DFT results

According to PBEsol, a sheet of Hf2Se3S (+1.6% uniaxial strain along a shortest lattice vector) has an a of 3.744 Å, a b lattice parameter of 6.346 Å, an average nearest-neighbor distance ⟨dNN⟩ of 2.592 Å, a distance between the outermost atomic planes of 3.168 Å, a shortest Se–neighbor distance in the first coordination shell of 2.652 Å and a maximum first-shell Se–neighbour separation r_max of 2.679 Å.